Simulation summary

According to r2SCAN+rVV10, the reaction B-N + HF → B-F + H-N of one molecule with one B-N bond in amorphous SiBCN containing 8 atomic percent hydrogen (modeled as Si28B24N54C8H10) (at one 1.44 Å bond picked for a low transition state, with the attacked B bonded to 3 N, and the leaving N to 1 H, 1 B and 1 Si at angles of 116° and 118° to the bond, before the molecule comes) (remark: the glass is a bond-switching model) has a Bader charge of the attacked B of 2.27 e and a Bader charge of the leaving N of -1.93 e.
At the r2SCAN+rVV10 level, the reaction B-O + H2 → B-H + H-O of one molecule with one B-O bond in BPSG with an atomic ratio B:P:Si = 3:2:14 (modeled as Si28B6P4O75) (at one 1.35 Å bond picked for a low transition state, with the attacked B bonded to 3 O, and the leaving O to 1 B and 1 Si at an angle of 134° to the bond, before the molecule comes) (remark: the glass is a bond-switching model) shows a Bader charge of the attacked B of 2.44 e and a Bader charge of the leaving O of -1.61 e.